First-principles data

According to DFT-PBE, layered hexagonal AlN (+0.75% biaxial strain in the (10-10) plane) has a lowest optical phonon at the zone centre (negative if imaginary) of 147.8 cm⁻¹, a mean electronic relative permittivity of 4.698 and a long-wavelength refractive index (mean over directions) of 2.167. Measurements on unstrained AlN (P63mc) find an electronic permittivity of 4.6. Measurements on unstrained AlN (wurtzite, P63mc) find a refractive index of 2.15 (300 K, infrared).